Simulation summary

Q: What does r²SCAN+rVV10 give for HgGeSe in Pmn21?
A: The spontaneous polarization P_s is 31.3 μC/cm², the upper bound on the polarization switching barrier is 29.5 meV atom⁻¹, the upper bound to the double-well depth of the polar distortion is 7.7 meV atom⁻¹, the upper bound on the ideal switching field is 10.0 MV/cm and the energy difference ΔE (non-polar reference minus polar structure) is 29.5 meV atom⁻¹.

Task: estimate the r2SCAN result for Bi2WO6 in Pca21.
Answer: spontaneous polarization P_s 72.5 μC/cm², upper bound on the polarization switching barrier 27.5 meV atom⁻¹, upper bound to the double-well depth of the polar distortion 27.5 meV atom⁻¹, upper bound on the ideal switching field 6.9 MV/cm and energy difference ΔE (non-polar reference minus polar structure) 27.5 meV atom⁻¹
When Bi2WO6 (Pca21) is measured, the spontaneous polarisation is 42 μC/cm².

Q: What does r2SCAN give for Na₂PdSe₂ in Cmc2₁, orthorhombic?
A: The spontaneous polarization P_s is 7.1 μC/cm², the upper bound on the polarization switching barrier is 4.5 meV atom⁻¹, the upper bound to the double-well depth of the polar distortion is 4.5 meV atom⁻¹, the upper bound on the ideal switching field is 7.2 MV/cm and the energy difference ΔE (non-polar reference minus polar structure) is 4.5 meV atom⁻¹.

Task: estimate the r2SCAN result for Sr₂ZnPdO₅ in Cmc2₁, orthorhombic.
Answer: spontaneous polarization P_s 45.2 μC/cm², upper bound on the polarization switching barrier 31.8 meV atom⁻¹, upper bound to the double-well depth of the polar distortion 31.8 meV atom⁻¹, upper bound on the ideal switching field 23.1 MV/cm and energy difference ΔE (non-polar reference minus polar structure) 31.8 meV atom⁻¹

Task: estimate the r²SCAN+rVV10 result for Ca4Bi2O in I4/mmm.
Answer: spontaneous polarization P_s 0.0 μC/cm²

Q: What does r2SCAN give for Mg3MoN4 in Pmn21?
A: The spontaneous polarization P_s is 114 μC/cm², the upper bound on the polarization switching barrier is 85.1 meV atom⁻¹, the upper bound to the double-well depth of the polar distortion is 85.1 meV atom⁻¹, the upper bound on the ideal switching field is 22.9 MV/cm and the energy difference ΔE (non-polar reference minus polar structure) is 85.1 meV atom⁻¹.

Q: What does r2SCAN give for BaAl₂O₄ (barium aluminate) in P2₁2₁2₁, orthorhombic?
A: The spontaneous polarization P_s is 0.0 μC/cm².

Q: What does r²SCAN+rVV10 give for AlSbO₃ in P2₁2₁2₁, orthorhombic?
A: The spontaneous polarization P_s is 0.0 μC/cm².

Q: What does r²SCAN+U give for VP₃O₉ (vanadium(III) metaphosphate) in Cc, monoclinic?
A: The spontaneous polarization P_s is 0.5 μC/cm² and the upper bound on the polarization switching barrier is 2.6 meV atom⁻¹.

Q: What does r²SCAN+rVV10 give for C₂H₈BiGeNS₄ in P2₁, monoclinic?
A: The spontaneous polarization P_s is 21.3 μC/cm², the upper bound on the polarization switching barrier is 4.6 meV atom⁻¹, the upper bound to the double-well depth of the polar distortion is 4.6 meV atom⁻¹, the upper bound on the ideal switching field is 6.2 MV/cm and the energy difference ΔE (non-polar reference minus polar structure) is 4.6 meV atom⁻¹.

Task: estimate the r²SCAN+U result for Mg₂CrNb₂O₈ in C2/c, monoclinic.
Answer: spontaneous polarization P_s 0.0 μC/cm²

Q: What does r2SCAN give for ordered Sc₀.₁₂₅Al₀.₈₇₅N in Cm, monoclinic?
A: The spontaneous polarization P_s is 128 μC/cm², the upper bound on the polarization switching barrier is 289 meV atom⁻¹, the upper bound to the double-well depth of the polar distortion is 122 meV atom⁻¹, the upper bound on the ideal switching field is 128 MV/cm and the energy difference ΔE (non-polar reference minus polar structure) is 122 meV atom⁻¹.

Task: estimate the r²SCAN+rVV10 result for β-K₂Hg₃Ge₂S₈.
Answer: spontaneous polarization P_s 48.4 μC/cm², upper bound on the polarization switching barrier 254 meV atom⁻¹, upper bound to the double-well depth of the polar distortion 57.1 meV atom⁻¹, upper bound on the ideal switching field 125 MV/cm and energy difference ΔE (non-polar reference minus polar structure) 57.1 meV atom⁻¹

Task: estimate the r2SCAN result for CaBi₂TiO₆ in R3, rhombohedral.
Answer: spontaneous polarization P_s 109 μC/cm², upper bound on the polarization switching barrier 90.8 meV atom⁻¹, upper bound to the double-well depth of the polar distortion 7.6 meV atom⁻¹, upper bound on the ideal switching field 38.2 MV/cm and energy difference ΔE (non-polar reference minus polar structure) 7.6 meV atom⁻¹

Q: What does r²SCAN+U give for Ga₂AlCrO₆ in R3, rhombohedral?
A: The spontaneous polarization P_s is 96.3 μC/cm², the upper bound on the polarization switching barrier is 129 meV atom⁻¹, the upper bound to the double-well depth of the polar distortion is 52.9 meV atom⁻¹, the upper bound on the ideal switching field is 66.8 MV/cm and the energy difference ΔE (non-polar reference minus polar structure) is 52.9 meV atom⁻¹.

Task: estimate the r²SCAN+rVV10 result for SrCaZnSbAs in Cmc2₁, orthorhombic.
Answer: spontaneous polarization P_s 22.7 μC/cm², upper bound on the polarization switching barrier 36.1 meV atom⁻¹, upper bound to the double-well depth of the polar distortion 36.1 meV atom⁻¹, upper bound on the ideal switching field 14.8 MV/cm and energy difference ΔE (non-polar reference minus polar structure) 36.1 meV atom⁻¹

Task: estimate the r2SCAN result for InNb₃O₉ in P2₁, monoclinic.
Answer: spontaneous polarization P_s 4.4 μC/cm², upper bound on the polarization switching barrier 5.0 meV atom⁻¹, upper bound to the double-well depth of the polar distortion 5.0 meV atom⁻¹, upper bound on the ideal switching field 25.4 MV/cm and energy difference ΔE (non-polar reference minus polar structure) 5.0 meV atom⁻¹

Task: estimate the r2SCAN result for Li₅BiO₅ in C2/m, monoclinic.
Answer: spontaneous polarization P_s 0.0 μC/cm²

Task: estimate the r2SCAN result for ZnAlON in Pmc2₁, orthorhombic.
Answer: spontaneous polarization P_s 116 μC/cm², upper bound on the polarization switching barrier 149 meV atom⁻¹, upper bound to the double-well depth of the polar distortion 142 meV atom⁻¹, upper bound on the ideal switching field 52.8 MV/cm and energy difference ΔE (non-polar reference minus polar structure) 142 meV atom⁻¹

Q: What does r²SCAN+U give for Ti₄Ge(PO₄)₆ in R3, rhombohedral?
A: The spontaneous polarization P_s is 18.2 μC/cm², the upper bound on the polarization switching barrier is 14.5 meV atom⁻¹, the upper bound to the double-well depth of the polar distortion is 14.5 meV atom⁻¹, the upper bound on the ideal switching field is 15.3 MV/cm and the energy difference ΔE (non-polar reference minus polar structure) is 14.5 meV atom⁻¹.

Task: estimate the r2SCAN result for CsBeAsO₄ in Pna2₁, orthorhombic.
Answer: spontaneous polarization P_s 1.5 μC/cm², upper bound on the polarization switching barrier 12.2 meV atom⁻¹, upper bound to the double-well depth of the polar distortion 12.2 meV atom⁻¹, upper bound on the ideal switching field 128 MV/cm and energy difference ΔE (non-polar reference minus polar structure) 12.2 meV atom⁻¹

Task: estimate the r2SCAN result for La₃WO₆(BO₃) in P6₃, hexagonal.
Answer: spontaneous polarization P_s 37.3 μC/cm², upper bound on the polarization switching barrier 19.3 meV atom⁻¹, upper bound to the double-well depth of the polar distortion 19.3 meV atom⁻¹, upper bound on the ideal switching field 11.3 MV/cm and energy difference ΔE (non-polar reference minus polar structure) 19.3 meV atom⁻¹

Task: estimate the r²SCAN+rVV10 result for wurtzite copper iodide.
Answer: spontaneous polarization P_s 26.7 μC/cm², upper bound on the polarization switching barrier 101 meV atom⁻¹, upper bound to the double-well depth of the polar distortion 101 meV atom⁻¹, upper bound on the ideal switching field 33.9 MV/cm and energy difference ΔE (non-polar reference minus polar structure) 101 meV atom⁻¹

Q: What does r²SCAN+rVV10 give for KTbGeS₄ in P2₁, monoclinic (remark: 4f levels left out)?
A: The spontaneous polarization P_s is 11.1 μC/cm², the upper bound on the polarization switching barrier is 10.9 meV atom⁻¹, the upper bound to the double-well depth of the polar distortion is 10.9 meV atom⁻¹, the upper bound on the ideal switching field is 9.9 MV/cm and the energy difference ΔE (non-polar reference minus polar structure) is 10.9 meV atom⁻¹.